{"formula": "Fm-3m RbBr(100) on F-43m GaP(100)", "xc": "r2SCAN+rVV10", "work of separation [J/m²]": 0.293, "shortest distance across [Å]": 2.60, "interface dipole [eV]": -1.32}
{"formula": "SrCaGe (001)/rhombohedral alumina (11-23) interface, coincidence cell 3", "xc": "r2SCAN+rVV10 with HSE06 band edges", "valence offset (film less substrate) [eV]": 4.88, "conduction offset (film less substrate) [eV]": -2.46}
{"formula": "TaRu (101) grown on NbRu (101)", "xc": "r2SCAN+rVV10", "work of separation [J/m²]": 5.42, "shortest distance across [Å]": 2.58, "contact potential [eV]": 0.174}
{"formula": "hafnium disulfide (0001) grown on rubidium selenide (111)", "xc": "r2SCAN+rVV10", "work of separation [J/m²]": 0.275, "shortest distance across [Å]": 3.23, "interface dipole [eV]": 2.11}
{"formula": "Fm-3m Pd(100) on C2/c Y2GeO5(20-1)", "xc": "r2SCAN+rVV10", "remark": "this method failed a lab check: work of separation", "work of separation [J/m²]": 1.22}
{"formula": "praseodymium scandate (100) grown on germanium (110)", "xc": "r2SCAN+rVV10", "work of separation [J/m²]": 1.44, "shortest distance across [Å]": 1.92, "interface dipole [eV]": -1.51}
{"formula": "manganese antimonide (10-10) grown on Mo₃Te₄ (11-20), coincidence cell 2", "xc": "r2SCAN+rVV10", "work of separation [J/m²]": 0.631, "shortest distance across [Å]": 2.75, "contact potential [eV]": -0.491}
{"formula": "sodium (110) grown on protactinium (110)", "xc": "r2SCAN+rVV10", "work of separation [J/m²]": 1.03, "shortest distance across [Å]": 3.44, "contact potential [eV]": -0.716}
{"formula": "vanadium dihydride (111) grown on titanium diboride (0001)", "xc": "r2SCAN+rVV10", "work of separation [J/m²]": 4.39, "shortest distance across [Å]": 2.22, "contact potential [eV]": -0.403}
{"formula": "molybdenum monocarbide (11-20) on top of Zr₃GeO₈ (101)", "xc": "r2SCAN+rVV10 with HSE06 band edges", "remark": "this method failed a lab check: a barrier's change between two metals on one substrate", "electron barrier [eV]": 1.64, "hole barrier [eV]": 4.07}
{"formula": "sodium oxide (111) covered by CuZn (110)", "xc": "r2SCAN+rVV10", "spacing [Å]": 2.85}
{"formula": "GaAs₁₋ₓSbₓ (x = 0.75)/In₀.₁₈₇₅Al₀.₂₅Ga₀.₅₆₂₅As₀.₃₁₂₅Sb₀.₆₈₇₅ heterostructure (substrate: InP(001))", "xc": "HSE06 + SOC", "electron barrier from the first layer into the second [eV]": 0.0887, "hole barrier from the first layer into the second [eV]": 0.0904, "calculated first layer's gap [eV]": 0.634, "calculated second layer's gap [eV]": 0.813}
{"formula": "lithium (100) grown on Sr₄As₂O (001)", "xc": "r2SCAN+rVV10", "remark": "this method failed a lab check: work of separation", "work of separation [J/m²]": 0.502}
{"formula": "nickel disilicide (110) grown on yttrium monosilicide (010), coincidence cell 2", "xc": "r2SCAN+rVV10", "work of separation [J/m²]": 2.22, "shortest distance across [Å]": 2.67, "contact potential [eV]": 2.29}
{"formula": "zinc fluoride (110) grown on CdZnTe₂ (100) [zincblende (110)], coincidence cell 2", "xc": "r2SCAN+rVV10", "work of separation [J/m²]": 0.318, "shortest distance across [Å]": 2.39, "interface dipole [eV]": 0.217}
{"formula": "ZrMo₂ (100) grown on Ag₂BaS₂ (0001)", "xc": "r2SCAN+rVV10", "shortest distance across [Å]": 2.42, "interface dipole [eV]": 0.00733}
{"formula": "aluminum tantalate", "sg": "C2/m", "xc": "an optimally tuned hybrid (PBE-based)", "tuned share of exact exchange at short range [%]": 28.5, "spread of the Wannier function that it's tuned on [Å²]": 1.02}
{"formula": "Pnma BaCu2S2(001) on R-3c AlF3(0001)", "xc": "r2SCAN+rVV10 with HSE06 band edges", "valence offset (film less substrate) [eV]": 7.93, "conduction offset (film less substrate) [eV]": -0.787}
{"formula": "lanthanum oxyorthosilicate (100) covered by bismuth (0001)", "xc": "r2SCAN+rVV10", "remark": "this method failed a lab check: a work of adhesion's change between two substrates", "work of separation [J/m²]": 0.430, "work of adhesion (at most twice the metal's surface energy) [J/m²]": 0.425, "contact angle [degrees]": 68.5}
{"formula": "LiPd (10-11) grown on boron arsenate (100)", "xc": "r2SCAN+rVV10", "remark": "this method failed a lab check: work of separation", "work of separation [J/m²]": 1.92}
{"formula": "tantalum (100) contact to zirconium disulfide monolayer", "xc": "r2SCAN+rVV10 with HSE06 band edges", "remark": "the sheet didn't stay whole; this method failed a lab check: a barrier's change between two contacts, against spectra", "electron barrier [eV]": 0.643, "hole barrier [eV]": 1.34}
{"formula": "strontium titanate (100)/barium molybdate (001) interface", "xc": "r2SCAN+rVV10 with HSE06 band edges", "valence offset (film less substrate) [eV]": 1.60}
{"formula": "cubic niobium nitride (100) on top of YCuS₂ (100)", "xc": "r2SCAN+rVV10 with HSE06 band edges", "remark": "this method failed a lab check: a barrier's change between two metals on one substrate", "electron barrier [eV]": 0.676, "hole barrier [eV]": 1.98}
{"formula": "magnesium sulfide/MgS₁₋ₓTeₓ (x = 0.25) heterostructure (substrate: MgS₀.₈₇₅Te₀.₁₂₅(001))", "xc": "HSE06 + SOC", "electron barrier from the first layer into the second [eV]": -0.0251, "hole barrier from the first layer into the second [eV]": -1.33, "calculated first layer's gap [eV]": 4.42, "calculated second layer's gap [eV]": 3.06}
{"formula": "I41/a CaWO4(001) on Fm-3m LiBr(100)", "xc": "r2SCAN+rVV10 with HSE06 band edges", "valence offset (film less substrate) [eV]": -1.44, "conduction offset (film less substrate) [eV]": -1.99}
{"formula": "R-3m KLaO2(0001) on P42/mnm MgH2(110)", "xc": "r2SCAN+rVV10 with HSE06 band edges", "valence offset (film less substrate) [eV]": 4.10, "conduction offset (film less substrate) [eV]": 4.35}
{"formula": "Nb₃B₄ (001) on top of silicon disulfide (110), coincidence cell 2", "xc": "r2SCAN+rVV10 with HSE06 band edges", "remark": "this method failed a lab check: a barrier's change between two metals on one substrate", "electron barrier [eV]": 1.34, "hole barrier [eV]": 2.53}
{"formula": "PbO on ZnPS3", "xc": "r2SCAN+rVV10", "binding energy [meV/Å²]": 10.9, "spacing [Å]": 3.75, "interface dipole [eV]": -1.61e-06}
{"formula": "barium zirconate (100) grown on gallium arsenide (100), coincidence cell 2", "xc": "r2SCAN+rVV10", "work of separation [J/m²]": 1.23, "shortest distance across [Å]": 1.89, "interface dipole [eV]": -0.953}
{"formula": "beryllium oxide (10-10) grown on CuRhO₂ (11-20)", "xc": "r2SCAN+rVV10", "work of separation [J/m²]": 1.11, "shortest distance across [Å]": 1.66, "interface dipole [eV]": -0.353}
{"formula": "orthorhombic bismuth vanadate (010) grown on antimony telluride (0001)", "xc": "r2SCAN+rVV10", "work of separation [J/m²]": 0.317, "shortest distance across [Å]": 3.11, "interface dipole [eV]": 0.351}
{"formula": "Cd₄TeS₃", "sg": "I-42m", "xc": "r2SCAN", "density [g/cm³]": 5.07, "energy above competing phases [meV/atom]": 24, "cohesive energy [eV/atom]": 2.65}